Simulation summary

WVSe4 [P-6m2] by r²SCAN (remark: the magnetic order is undecided) → largest local moment 1.05 μ_B, μ_0M 0.09 T, energetic preference for ferromagnetism over the lowest-lying alternative ordering 0.0 meV per magnetic atom